At the r2SCAN level, a GaNiV(11-20) slab (No. 187) (thickness t = 4.1 Å) shows a work function of 4.74 eV. According to HSE06, the (10-11) surface of Ir2PdSn4 (R-3m) (3.6 Å film) has a work function of 4.21 eV. At the HISS level, a CuNi₃(0 1 0) slab (No. 12) (thickness t = 6.2 Å) (remark: doubtful) shows a work function of 4.21 eV. According to TM, a film, in (11-20) orientation, of palladium monotelluride (PdTe) (~10 Å thick, outermost Pd replaced by Pt) has a work function of 4.67 eV. According to r2SCAN, a Si₄Ta₃Zr₂(0 1 0) slab (No. 14) (thickness t = 6.8 Å) has a work function of 3.62 eV. At the HSE06 level, the (110) surface of CaY4Rh5 (P4/mmm) (9.6 Å film) shows a work function of 3.46 eV. According to WC, a MoW₆(0 0 1) slab (No. 139) (thickness t = 11.0 Å) has a work function of 3.69 eV. At the r2SCAN level, the (110) surface of Sc5Ru4In (P4/mmm) (6.8 Å film) shows a work function of 4.19 eV. According to PBEsol, a Pt₅Rh₄Zn(1 0 1) slab (No. 123) (thickness t = 10.8 Å) has a work function of 4.95 eV. At the r2SCAN level, the (110) surface of CrMnIrSi (F-43m) (8.2 Å film) (remark: doubtful) shows a work function of 4.86 eV. At the LDA level, a NbNi(1 1 0) slab (No. 123) (thickness t = 9.6 Å) shows a work function of 4.32 eV. At the HSE06 level, an AlCa₆Zn(1 0 0) slab (No. 139) (thickness t = 13.2 Å) shows a work function of 2.98 eV. At the BEEF-vdW level, an Au₃Bi₂Sb(1 0 0) slab (No. 63) (thickness t = 20.4 Å) shows a work function of 4.44 eV. According to r2SCAN, the (11-20) surface of PdNi7 (R-3m) (3.8 Å film) has a work function of 4.41 eV. At the r2SCAN level, a CsPo(11-20) slab (No. 194) (thickness t = 6.2 Å) (remark: doubtful) shows a work function of 1.87 eV. According to r2SCAN+D3(BJ), a sheet of Hf2PSe2 (R-3m) (3 layers) (remark: doubtful) has a work function of 5.19 eV.